{"compound": "Ca8Sr6Ba", "space_group": "No. 148", "method": "r2SCAN meta-GGA", "minimum Ca–Ca interatomic distance [Å]": 3.93, "minimum Sr–Sr interatomic distance [Å]": 4.12, "nearest-neighbour Ba–Ca distance [Å]": 4.14}
{"compound": "Sn2AsTe", "space_group": "No. 166", "method": "r²SCAN+rVV10", "L* value": 88, "color coordinate a*": 4, "yellowness (b*)": -1, "C* (CIELAB color)": 4}